DFT results

Within DFT (LDA), InGaAl2N4 (P3m1) is found to have a computed energy band gap of 1.24 eV.